We ran LAK on r2SCAN geometries on an O atom (bonded to 1 In, 1 Ga and 1 Zn; 3.48 Å from the defect) at interstitial H (charge -1; as a hydroxyl; nearest metals Zn at 2.4 Å, In at 2.6 Å, In at 2.6 Å, In at 2.9 Å and Zn at 3.2 Å) in amorphous InGaZnO4 of low density (4.75 g/cm³) (remark: such values missed their lab check; a learned potential made the glass; it may ionize in a larger cell; metals trap two of the electrons, and in HSE06 such forms are almost never as stable as charge +1) and found that its ¹⁷O quadrupole coupling C_Q (eQV_zz/h) is 5.71 MHz.